| crystal | symmetry | method | result | experimental value |
|---|---|---|---|---|
| intermetallic TaRhPt2 | P4/mmm | PBEsol | compression modulus 295 GPa | - |
| zinc zirconium oxide (Zn2ZrO4) | Fd-3m | RS-DDH | calculated band gap 5.16 eV | - |
| intermetallic LaNi4Cu | F-43m | TM | calculated band gap 0.00 eV | LaNi4Cu (Haucke compound, P6/mmm): band gap = 0 eV (a metal, no gap) |
| Pt2Zn2Ga | P-3m1 | PBEsol | atomic volume 16.0 Å³ per atom | - |